With r2SCAN+U, we obtain for the rubidium sodium copper fluoride Rb2NaCuF6 [Fm-3m, #225] a density of 4.23 g/cm³ and an energy above competing phases of -56 meV/atom.
Calculations on V6MnGa [Pm-3] with DFT-r2SCAN yield a largest atomic moment of 2.56 μB, a magnetisation of 0.02 T, a size of the spin polarisation at Fermi level of 1 % and a lead of parallel spins over the best other order of 129 meV per magnetic atom.
With perturbation theory (r2SCAN), we obtain for Sn2SiTe6 [C2/c, #15] (temperature: 600, bands: hse06, carriers: holes, doping: 19) an electronic permittivity, as AMSET was given it of 11.0.
With DFT-r2SCAN, we obtain for Zr6ON [R32] a shear modulus of 66 GPa and a Young's modulus of 171 GPa.